crystal & case & theory & remark & result \\
\hline
hydroxylated α-Al2O3(0001), with 15.3 bridging OH per nm² & C atom (in a molecule with no bond to the surface; bonded to 3 H and Pt; one of 3 alike) of intact adsorbed Pt(MeCp)Me3, coverage 0.73 per nm² & r²SCAN ΔSCF on r²SCAN+rVV10 geometries & its lab check passed, but had no case like this & C 1s core ionization energy (relative to the vacuum level of the surface with no adsorbate, calibrated using one experimental peak) 288.62 eV \\
bare NiSi(010), in the setting Pnma, whose b is the shortest axis & C atom (bonded to H, C and Co, and to Si of the surface) of intact adsorbed dicobalt hexacarbonyl tert-butylacetylene, coverage 0.44 per nm² & r²SCAN ΔSCF on r²SCAN+rVV10 geometries & its lab check passed, but had no case like this; the thin slab distorts; the surface is metastable, as it has a lower form; partly dissociated, with a bond stretched by over 18%; a bond of the surface opens & C 1s BE (vs. E_F, one-point calibration to experiment) 282.91 eV \\